Simulation summary

| compound | space group | case | method | remark | surface formation energy [J m⁻²] |
|---|---|---|---|---|---|
| (110) orthorhombic Ta₂CN surface | #36 | film 4.1 angstroms in thickness | hybrid DFT (HSE06) | doubtful: it includes the strain energy of another functional's geometry | 2.84 |
| (010) monoclinic Be₂ZnSe₃ surface | #9 | film 5.6 angstroms in thickness | DFT (PBEsol) | - | 0.55 |
| (010) monoclinic Sc₂CuGe₂ surface | #12 | film 6.0 angstroms in thickness | DFT (r2SCAN) | - | 1.65 |
| (112̄0) hexagonal WN₂ surface | #181 | film 12.6 angstroms in thickness | DFT (PBEsol) | - | 2.59 |
| (112̄0) hexagonal BaPdP surface | #194 | film 8.3 angstroms in thickness | hybrid DFT (HSE06) | doubtful: it includes the strain energy of another functional's geometry | 0.84 |
| (110) tetragonal AgCu surface | #123 | film 6.1 angstroms in thickness | r²SCAN+D4 | - | 1.50 |
| (010) beta-AgGaO₂ surface | - | film 7.1 angstroms in thickness | PET-MAD-S 1.6 (machine-learned potential) | - | 1.16 |
| In3Ga2AsSb4 | Imm2 | (100) surface, 4.4 Å film | BEEF-vdW | doubtful: it includes the strain energy of another functional's geometry | 0.36 |
| VAlO3 | P21/m | (010) surface, 12.2 Å film | DFT (PBEsol) | not the ground state; doubtful: the cell isn't fully relaxed | 1.27 |
| (001) cubic PdPS surface | #198 | film 8.7 angstroms in thickness | DFT (PBEsol) | - | 0.56 |
| (101̄0) hexagonal Sc₂InN surface | #194 | film 11.2 angstroms in thickness | DFT (r2SCAN) | - | 1.75 |
| (100) perovskite GdCrO₃ surface | - | film 11.0 angstroms in thickness | hybrid DFT (HSE06) | not the ground state; doubtful: it includes the strain energy of another functional's geometry | 1.57 |
| (110) cubic Cs₂HgF₆ surface | #225 | film 12.8 angstroms in thickness | r²SCAN+SOC | doubtful: it includes the strain energy of another functional's geometry | 0.13 |
| (110) tetragonal TiPt₂Cu surface | #123 | film 4.6 angstroms in thickness | DFT (LDA) | doubtful: it includes the strain energy of another functional's geometry | 1.76 |
| CsTeSe3 | P21/c | (001) surface, 6.5 Å film | DFT (PBEsol) | - | 0.19 |
| (010) monoclinic AgBi₂Se₃Cl surface | #11 | film 4.1 angstroms in thickness | PET-MAD-S 1.6 (machine-learned potential) | - | 0.23 |